1. hexagonal Ba2CaY2C3 [#194]: r²SCAN computed band gap 0.00 eV
2. rhombohedral Ni2FeNbO6 [#146]: PBE0 net magnetization 0.50 Bohr magnetons per atom